DFT results

Q: What does ωB97M-V/SMD//B3LYP-D4 with no outer waters give for the aqueous conversion of [VOCl2(OH)(H2O)2] (distorted octahedral, singlet) to [VOCl2(OH)] (tetrahedral, singlet) (balanced by liquid water) (remark: not checked against measurements)?
A: The standard Gibbs energy change at 25 °C is -2.2 kJ/mol.

Task: estimate the LC-ωPBE-D3(BJ)/SMD//B3LYP-D4 with no outer waters result for the reaction [TiCl(OH)3(H2O)2] (distorted octahedral, S = 0) → [TiCl(OH)3(H2O)] (trigonal bipyramidal, S = 0) in water (balanced by liquid water) (remark: not checked against measurements).
Answer: standard Gibbs energy change at 25 °C 0.9 kJ/mol